Simulation summary

Formula	Symmetry	Case	Method	Remark	Result
solid In(CH2tBu)(acac)(Me) (CH2tBu has SMILES CC(C)(C)[CH2-])	-	molecular crystal, SG P21/c, 4 f.u./primitive cell	rev-vdW-DF2	this method missed its lab check on differences between like compounds; melting and decomposition are ignored; this method overstates metal-organics' vapor pressures, on average over tenfold; this functional's sublimation energies depend on the pseudopotentials	log₁₀[p_vap(25 °C)/Pa] -0.2; log₁₀[p_vap(75 °C)/Pa] 2.4; log₁₀[p_vap(125 °C)/Pa] 4.3; T_sub at a vapor pressure of 1 Torr 343 K
amorphous mixed oxide of indium, gallium and zinc in the atomic proportions 2:1:2	-	In atom (bonded to 5 O; 2.70 Å from the defect) at interstitial H (charge -1; as a hydroxyl; nearest metals In at 2.6 Å, Zn at 2.7 Å, In at 2.7 Å, In at 2.7 Å and In at 2.8 Å)	LAK on r2SCAN geometries	such values missed their lab check, which had only other elements; a learned potential made the glass; it may ionize in a larger cell; metals trap two of the electrons, and in HSE06 such forms are almost never as stable as charge +1; includes a lasting rearrangement of the glass	¹¹⁵In quadrupolar coupling constant C_Q 294 MHz
am-Ga2O3	-	O atom (neighbours Ga at 1.87 Å (which has 4 O), Ga at 1.92 Å (5 O), Ga at 1.99 Å (6 O); 2.27 Å from the defect) at an O vacancy holding one H (charge 0; as H on metal; the missing O was bonded to 4 Ga; nearest metals Ga at 1.6 Å, Ga at 2.0 Å, Ga at 2.2 Å, Ga at 2.2 Å and Ga at 3.3 Å)	LAK on r2SCAN geometries	not checked against measurements; a learned potential made the glass; it may ionize in a larger cell; this form is never the stable one in HSE06	isotropic component of the ¹⁷O hyperfine tensor -42.8 MHz; ¹⁷O hyperfine tensor eigenvalue closest to zero -33.7 MHz; ¹⁷O hyperfine coupling Ayy (intermediate-magnitude principal value) -34.2 MHz; principal ¹⁷O HFCC (largest in magnitude) -60.4 MHz
ionizing collision of an electron with a free CHFClI molecule producing CHFI + Cl⁺ + 2e	-	-	PBE0-D3(BJ)//ωB97X-D3(BJ)	-	thermodynamic energy threshold E_thr at 0 K 16.33 eV
orthorhombic C2Lu2Re	Pnma, No. 62	geometry optimized at the r²SCAN level, axis convention b < a < c	r2SCAN + Boltzmann transport with a constant mean free path	this method missed its lab check	ordinary RH at 295 K (H ∥ a, low-field limit, negative if electron-like) -1.95 ×10⁻¹⁰ m³/C; low-field ordinary Hall constant at 295 K for a field applied along the b direction (positive if hole-like) 13.3 ×10⁻¹⁰ m³/C; weak-field ordinary Hall constant at 295 K for a c-axis field (positive if hole-like) -0.364 ×10⁻¹⁰ m³/C; 295 K ordinary Hall coeff. (low field, avg. over directions, − for electrons, + for holes) 3.66 ×10⁻¹⁰ m³/C
bare Mo(110) slab	-	reaction HfCl4 → HfCl3* + Cl* at a full inhibitor layer of bis(dimethylamino)dimethylsilane (bound by SiMe2(NMe2)2 → SiC6H17N2* + ½ H2; 2.0 per nm²), 1.54 nm² surface unit cell	optB88-vdW//r2SCAN+rVV10	not checked against measurements; the inhibitors move aside, over an unknown barrier; the top may be a constrained point on the way into the layer	apparent activation energy relative to the separated reactants -0.01 eV; change in transition-state energy on inhibition, inhibited minus uninhibited, most favourable site on each surface 2.75 eV
the Σ39 (752)[-111] symmetric tilt grain boundary in CsCl-type IrAl	-	-	r2SCAN	-	radius of the largest interstitial hole, to the nearest nucleus 2.10 Å
gas-phase reaction La(NHtBu)3 → La(NHtBu)2 + NHtBu	-	-	ωB97M-V//PBE0-D3(BJ)	not checked against measurements	bond dissociation enthalpy at 298 K 376.9 kJ mol⁻¹; G(products) − G(reactants) at 298 K and 1 bar 316 kJ mol⁻¹; G(products) − G(reactants) at 500 K and 1 bar 271 kJ mol⁻¹; G(products) − G(reactants) at 700 K and 1 bar 226 kJ mol⁻¹